## gaseous ZrMeF2⁺, singlet, cation of: difluoro(methyl)zirconium
ωB97X-D3(BJ) results
Zr–C interatomic distance: 2.126 angstrom
distance from central Zr to ligand F: 1.847 angstrom
angle C-Zr-F: 105 deg
θ(F–Zr–F): 112 deg

## gaseous HfCpBr, name: bromo(cyclopentadienyl)hafnium
ωB97M-V//ωB97X-D3(BJ) results
proportion of Hf 5d character in the extra electron's orbital in the optimised anion structure: 75 %
proportion of C 2p character in the extra electron's orbital in the optimised anion structure: 12 %
proportion of Hf 6s character in the extra electron's orbital in the optimised anion structure: 9 %
contribution from outside the free atoms' occupied shells to the extra electron's orbital in the optimised anion: 5 %
root-mean-square orbital radius r$_{rms}$ of the excess electron (relaxed anion): 1.8 angstrom

## the aqueous cleavage of the Si-O bond of Si(CH3)(OH)2-OSiH3 (a cluster model of a low-k organosilicate) by HF with H3PO4, 3 further explicit waters, etchant at 1 mol/L, its parts already together, associative path
ωB97M-V/SMD//B3LYP-D4 results
remark: this method missed its lab check
gas-phase electronic component of the free-energy barrier at 25 °C: -52.5 kJ/mol
contribution of implicit solvation to the free energy of activation at 25 °C: 51.5 kJ/mol
ΔZPE term of the free-energy barrier ΔG‡ at 25 °C: 11.7 kJ/mol
thermal contribution to the activation enthalpy (excluding zero-point energy) at 25 °C: -4.8 kJ/mol
entropic barrier −TΔS‡ at 25 °C: 64.8 kJ/mol

## Mo(110)-(2×1) with 0.5 ML of O in threefold hollow sites, O atom (bonded to C, and to 2 Mo of the surface) of intact adsorbed tBuCOOH, surface concentration Γ = 0.89 nm⁻²
PBEsol ΔSCF on r2SCAN+rVV10 geometries results
remark: not checked against measurements
core-level O 1s binding-energy shift (relative to O bonded to C in gaseous tBuCOOH, after adding the adsorbate-free surface's work function): -0.05 eV